Task: estimate the r2SCAN-L result for ordered Ta<sub>0.5</sub>Nb<sub>0.5</sub>N in Pbcm (superlattice with 2/2 periodicity).
Answer: DOS within ~0.4 eV of E<sub>F</sub> 0.189 states/eV per atom

Q: What does r2SCAN give for AuAlZn in P4/mmm (2 + 2 superlattice)?
A: The crystal density is 8.842 g/cc, the ⟨d<sub>NN</sub>⟩ is 2.585 angstrom, the length of lattice vector a is 4.282 angstrom, the cell parameter along the c axis is 11.85 angstrom, the average bond length from Al to its 4 closest atoms is 2.589 angstrom and the average bond length from Zn to its 4 closest atoms is 2.619 angstrom.

Q: What does PBEsol give for IrGa<sub>2</sub> in C2/m?
A: The DOS within ~0.4 eV of E<sub>F</sub> is 0.264 states/eV per atom.

Q: What does PET-MAD-S 1.6 (machine-learned potential) give for ordered Ti<sub>0.5</sub>Zr<sub>0.5</sub>TaGe in I4mm?
A: The c<sub>11</sub> is 157.9 GPa, the c<sub>12</sub> is 161.2 GPa, the c<sub>13</sub> is 67.74 GPa, the c<sub>33</sub> is 287.7 GPa, the c<sub>44</sub> is 60.01 GPa and the ω<sub>max</sub>(Γ) of the simulation cell is 252.3 cm⁻¹.

Q: What does PBEsol give for ordered Pd<sub>2</sub>Al<sub>1.5</sub>Ga<sub>1.5</sub> in P2/c (superlattice with 2/2 periodicity)?
A: The calculated bandgap energy is 0.00 eV.

Q: What does TASK give for Nb2Ta2AlGa in P-3m1 (2 + 2 superlattice)?
A: The DOS within ~0.4 eV of E<sub>F</sub> is 0.617 states/eV per atom.

Task: estimate the PET-OMat-S (machine-learned potential) result for AlYAg<sub>2</sub> in Fm-3m.
Answer: E<sub>f</sub> -0.34 eV per atom

Q: What does PBEsol give for LiBC in P6<sub>3</sub>/mmc?
A: The E<sub>f</sub> is -0.40 eV per atom.